Simulation summary

Calculations on orthorhombic lithium silver zinc fluoride (LiAgZn2F6) (Immm) with r²SCAN yield a net magnetization of 0.00 μ_B/atom. Calculations on orthorhombic barium lanthanum vanadium oxide (Ba2LaVO6) (Cmc21) with r²SCAN yield a net magnetization of 0.00 μ_B/atom. With r²SCAN, we obtain for orthorhombic silver magnesium chloride (Ag2MgCl4) (Cmmm) a net magnetization of 0.00 μ_B/atom. With r²SCAN, we obtain for Ti2NbO3 (P4/mmm) a net magnetization of 0.05 μ_B/atom.